Simulation summary

| Formula | Space group | Case | Theory | Remark | Result |
|---|---|---|---|---|---|
| t-ZrO2:Ga (P42/nmc) with 12.5% Ga on the cation sublattice and 3.12% charge-compensating V_O on the O sublattice | - | epitaxially strained to the (111) plane of the polar phase at 0% biaxial strain, in its own lowest-energy orientation, single Zr28Ga4O62 SQS | r2SCAN | not checked against measurements; the tetragonal cell is distorted, and is tetragonal only on average | mean optical permittivity 4.90 |
| Mo(110) with no preadsorbed species | - | band of the Al-C stretch of CH3 bonded to Al (one mode per cell) at the reacting site after the step AlMe3 → AlMe2* + Me*, in-plane cell area of 1.1 nm² | r²SCAN+rVV10 | such values missed their lab check in r2SCAN+rVV10; the product may have lower forms | harmonic wavenumber 640 cm-1; harmonic wavenumber with D in place of H 598 cm-1 |
| Al2O3(1-102) (α phase) with a hydroxylated surface of 4.1 terminal and 4.1 bridging OH per square nanometre | - | etch step *Al + *OH + HCl(g) → *Al-Cl + H2O(g) (HCl turning OH into H2O), simulation cell of 1.22 nm² | r²SCAN+rVV10 | - | zero-point correction to the reaction energy (from the separated reactants to the separated products) 0.05 eV |
| hydroxylated α-cristobalite SiO2(101) with 4.9 single silanols per nm² | - | reaction O-Ni(iPr-amd)* + H2S → O-Ni(SH)* + HiPr-amd (co-reactant's ligand exchange; following O-H* + Ni(iPr-amd)2 → O-Ni(iPr-amd)* + HiPr-amd; the grafted Ni is bonded to one O and one OH of the surface; iPr-amd = N,N'-diisopropylacetamidinato), A = 1.63 nm² per surface cell | RPBE//r²SCAN+rVV10 | r2SCAN+rVV10 missed its lab check on barriers; a lower path may exist; a spin crossing wasn't calculated; the reference surface isn't in its lowest form; the reference surface relaxed to a lower form | activation barrier (from the adsorbed state) 1.05 eV; transition-state energy (relative to the separated reactants) 0.68 eV; reverse barrier (from the adsorbed products) 1.17 eV; overall barrier (largest rise from any state to a later one, desorption included) 1.05 eV |
| a-InGaZnO (In:Ga:Zn = 1:2:1) | - | Zn atom (bonded to 4 O; 2.97 Å from the defect) at an O vacancy holding one H (charge -1; as H on metal; the missing O was bonded to 1 In and 2 Ga; nearest metals Ga at 1.9 Å, Ga at 1.9 Å, Zn at 3.0 Å, Ga at 3.1 Å and Ga at 3.2 Å) | r2SCAN | such values missed their lab check; a learned potential made the glass; it may ionize in a larger cell; metals trap two of the electrons, and in HSE06 such forms are almost never as stable as charge +1; includes a lasting rearrangement of the glass | quadrupole coupling C_Q of ⁶⁷Zn -27.5 MHz; field-gradient asymmetry η 0.75 |
| fluorinated wurtzite ZnO(10-10), with 11.9 F per nm² | - | C atom (in C2H6Al; bonded to 3 H and Al) of reacted AlMe2Cl (split into C2H6Al (on F, O and Zn) and Cl (on Zn)), coverage 0.75 per nm² | HSE06 ΔSCF on r²SCAN+rVV10 geometries | its lab check passed, but had no case like this; the surface is metastable, as it has a lower form; other products may be lower | core-level C 1s binding energy (from the vacuum level of the adsorbate-free surface, calibrated to one measured line) 289.05 eV |
| the aqueous cleavage of the Zr-O bond of Zr(OH)3-OZr(OH)3 (a cluster model of ZrO2) by H3PO4 | - | 3 further explicit waters, etchant at 1 mol/L, a path on which the metal first binds the new group | ωB97M-V/SMD//B3LYP-D4 | this method missed its lab check; includes the metal's uptake of water; the metal may hold too few waters; forms with a further bridge, which can be much lower, were left out | Gibbs energy of the product complex relative to the separated reactants (25 °C) -114.4 kJ/mol |
| amorphous In-Ga mixed oxide with a molar In-to-Ga ratio of 1:2 | - | O atom (bonded to 1 In and 2 Ga; 3.28 Å from the defect) at interstitial H (charge +1; as a hydroxyl; nearest metals Ga at 2.5 Å, In at 2.6 Å, Ga at 2.7 Å, Ga at 2.8 Å and In at 3.2 Å) | r2SCAN | such values missed their lab check; a learned potential made the glass | quadrupole coupling C_Q of ¹⁷O 5.31 MHz; field-gradient asymmetry η 0.05 |
| monoclinic HfO2 | P21/c | F on O's site next to Zr on Hf's site, charge -1, on the O site with 3 Hf at 2.04 to 2.14 Å, atom: Zr with 6 O at 2.10 to 2.30 Å and 1 F at 2.26 Å, part of the defect | HSE06 ΔSCF on r²SCAN geometries | such values missed their lab check, which had only other elements | core-level Zr 3d binding-energy shift (relative to Zr on Hf's site at charge 0) -2.93 eV |
| HfSiO4 | I41/amd | Al on Si's site next to Si on Hf's site, charge -2, spin 1/2, about C1 symmetry, nucleus: O with 2 Si at 1.65 to 1.76 Å and 1 Hf at 2.35 Å, 1.76 Å from the atom with the most spin | HSE06 | - | net p spin on the atom (in its PAW sphere) 0.034 electrons |
| Ru | P63/mmc | ordered alloy with Ga on 1 of 16 Ru sites, neutral Ru15Ga cell of symmetry P-6m2, in tension along [0001], other stresses relaxed | r2SCAN | run without spin, though a magnetic state lies lower at the highest stress | transverse strain (along [2-1-10], at 1% tensile strain) -0.3 %; transverse strain (along [2-1-10], at 2.5% tensile strain) -0.6 %; transverse strain (along [2-1-10], at 5% tensile strain) -1.1 %; transverse strain (along [2-1-10], at 7.5% tensile strain) -1.6 %; transverse strain (along [2-1-10], at 10% tensile strain) -2.0 %; transverse strain (along [2-1-10], at 12.5% tensile strain) -2.5 % |
| Ge dangling bond backed by Si_2Ge, with added O, in the interface region of SiO2 on a strain-relaxed Si0.5Ge0.5(001) substrate | - | 0.9 angstroms inside the Si0.5Ge0.5 from interface 1 | r2SCAN | one site in one model; shallow levels aren't counted; a lower structure may be missing; the passivant also bonds to other atoms; its rebonding leaves an atom further out short of a bond | stable charge with the Fermi level at the VBM of Si0.5Ge0.5 0.00 e; stable charge with the Fermi level at the CBM of Si0.5Ge0.5 -1 e |
| 4H-SiC | P6_3mc | Si-site Au (Au_Si), 4H polytype, charge 0, spin 3/2, on the hexagonal site of Si, about C3v symmetry, nucleus: C with 4 Si at 1.88 to 1.89 Å, 4.77 Å from the atom with the most spin, mean of 3 alike | HSE06 | - | isotropic ¹³C hyperfine coupling a 5.03 MHz; axial ¹³C hyperfine coupling b (A∥ = a + 2b) 1.24 MHz; net spin on the atom (in its Voronoi cell) 0.033 electrons; net s spin on the atom (in its PAW sphere) 0.003 electrons; net p spin on the atom (in its PAW sphere) 0.019 electrons |
| β-Si3N4 | P6_3/m | O-vacancy pair (O_N–Va_N), at N sites with 3 Si neighbors (average 1.73 Å) and 3 Si neighbors (average 1.74 Å), spin moment 0 μB in the -2 charge state and 1 μB in the -3 charge state | HISS | such values missed their lab check | relaxation energy (charge -2, from the geometry of charge -3) 1.08 eV; Huang Rhys factor (charge -2, from the geometry of charge -3) 21; effective phonon energy (charge -2, along the -2/-3 configuration coordinate) 44 meV; relaxation energy (charge -3, from the geometry of charge -2) 1.01 eV; Huang Rhys factor (charge -3, from the geometry of charge -2) 20; effective phonon energy (charge -3, along the -2/-3 configuration coordinate) 43 meV |
| sphalerite-type CdTe | - | Cd-site Ru (Ru_Cd), total magnetic moment 4 μB for q = 0 and 3 μB for q = -1 | r2SCAN | such barriers missed their lab check, and real ones can be far lower | classical capture barrier from the configuration-coordinate curves (electron capture at charge 0) 0.04 eV; Marcus capture barrier (electron capture at charge 0) 0.04 eV; classical capture barrier from the configuration-coordinate curves (hole capture at charge -1) 1.38 eV; Marcus capture barrier (hole capture at charge -1) 1.23 eV |
| GaP | F-43m | in shear on (111) along [11-2], other stresses relaxed | RPBE | - | true shear stress (at 1.4% shear strain) 0.57 GPa; true shear stress (at 3.5% shear strain) 1.39 GPa; true shear stress (at 7% shear strain) 2.63 GPa; true shear stress (at 10.5% shear strain) 3.71 GPa; true shear stress (at 14% shear strain) 4.65 GPa; true shear stress (at 17.5% shear strain) 5.42 GPa |